Sr$_{2}$Ag$_{2}$F$_{7}$ (C2/m) was studied in DFT-r2SCAN, where its electron effective mass at 10° from [10−1] equals 29 m_e and its electron effective mass along [010] equals 45 m_e.
Within r2SCAN+rVV10, Cs₄Te₈UY₃ (No. 166) is found to have an opposite-spin valence band edge below the VBM of 1.30 eV and an energy of the other spin channel's band edge above the conduction band minimum of 0.09 eV.